Within r2SCAN meta-GGA, the (100) surface plane of Hg4CdS2Se3 in I-4m2, #119 (4.3 Å thick) is found to have a calculated band gap of 1.47 eV.
The (101) surface plane of Al5Ni2Co2Rh in P4/mmm, #123 (5.6 Å thick) was studied in r2SCAN meta-GGA, where its calculated band gap equals 0.00 eV.
The (010) surface plane of AlGaAsSb in Pmm2, #25 (14.6 Å thick) was studied in HSE06 hybrid DFT, where its calculated band gap equals 1.03 eV.
Within HISS, AlZnZr2 in I4/mmm, #139 is found to have a calculated band gap of 0.00 eV.
HgCd4S3Se2 in Imm2, #44 was studied in HSEsol, where its calculated band gap equals 1.25 eV.
Within HSE06 hybrid DFT, RaAlSiH in P3m1 is found to have a calculated band gap of 1.26 eV.
Within HISS, the (010) surface plane of Al2Ga2NP3 in Cm, #8 (9.1 Å thick) is found to have a calculated band gap of 2.07 eV.
The (010) surface plane of PtLu2 in Pnma, #62 (6.9 Å thick) was studied in HSE06 hybrid DFT, where its calculated band gap equals 0.00 eV.
InGa2Al2P3Sb2 in C2 was studied in N12-SX, where its calculated band gap equals 1.31 eV.
Within r2SCAN meta-GGA, the (010) surface plane of Cs2Ge3Te5 in C2/m, #12 (6.5 Å thick) is found to have a calculated band gap of 0.00 eV.
The (110) surface of MgHfZrAg in P4mm (6.7 Å film) was studied in HSE06 hybrid DFT, where its calculated band gap equals 0.00 eV.
Within HSE06 hybrid DFT, the (11-20) surface of AlGeO3 in P-31m (9.7 Å film) is found to have a calculated band gap of 3.96 eV.
Within HSE06 hybrid DFT, the (11-20) surface plane of Ni2TiZrGe2 in R3m, #160 (8.1 Å thick) is found to have a calculated band gap of 0.37 eV.
Ba2SeTe in Pmmn, #59 was studied in BLYP, where its calculated band gap equals 1.78 eV.
The (110) surface plane of Pd2TiHf3 in P4mm, #99 (9.1 Å thick) was studied in HSE06 hybrid DFT, where its calculated band gap equals 0.00 eV.
Within r2SCAN meta-GGA, Mo2TaTi2 in R-3m, #166 is found to have a calculated band gap of 0.00 eV.
Within HSE06 hybrid DFT, the (11-20) surface plane of BeSrSbH in P3m1, #156 (12.6 Å thick) is found to have a calculated band gap of 1.71 eV.
The (10-10) surface plane of ZnV2N in P63/mmc, #194 (12.4 Å thick) was studied in HSE06 hybrid DFT, where its calculated band gap equals 0.00 eV.
The (100) surface plane of HfCu2S3 in P21/m, #11 (18.1 Å thick) was studied in HSE12s+SOC, where its calculated band gap equals 1.57 eV.
Within HSE06 hybrid DFT, the (100) surface plane of LaSeCl in Pnma, #62 (7.5 Å thick) is found to have a calculated band gap of 2.53 eV.
Within HISS, the (111) surface of Rb2MnI6 in Fm-3m (6.4 Å film) is found to have a calculated band gap of 0.52 eV.
In experiments on bulk SnAuU (CaIn2 type, P63/mmc), the band gap is 0 eV (metallic, no gap). Within BEEF-vdW, the (11-20) surface plane of SnAuU in P63/mmc, #194 (10.0 Å thick) is found to have a calculated band gap of 0.00 eV.
The (11-20) surface of ZrNb3Al2C2 in P3m1 (7.8 Å film) was studied in DFT (PBEsol), where its calculated band gap equals 0.00 eV.
Ag2CdGeSeTe3 in Ama2 was studied in r2SCAN meta-GGA, where its calculated band gap equals 0.00 eV.
An isolated sheet of VTi2HfSe8 in P2/m, #10 (2 monolayers) was studied in HISS, where its calculated band gap equals 0.00 eV.
A sheet of HfZrSnS6 in R3 (2 layers) was studied in rVV10, where its calculated band gap equals 0.68 eV.
Sn2CeMg in I-42m, #121 was studied in HSE06 hybrid DFT, where its calculated band gap equals 0.00 eV.
AlGa3As3Sb in Cm, #8 was studied in SCAN0, where its calculated band gap equals 1.35 eV.
YInSe3 in P21/m was studied in GW (G₀W₀@PBE), where its calculated band gap equals 2.31 eV.
Within optB86b-vdW, HgSbP in P3m1, #156 is found to have a calculated band gap of 0.00 eV.
The (11-20) surface of Na2Li2CaBi2 in R-3m (12.3 Å film) was studied in DFT-LDA, where its calculated band gap equals 0.47 eV.
Experiment gives Cd2Ta2O7 (Fd-3m) a band gap of 3.35 eV. Cd2Ta2O7 in Fd-3m was studied in HSE06 hybrid DFT, where its calculated band gap equals 3.64 eV.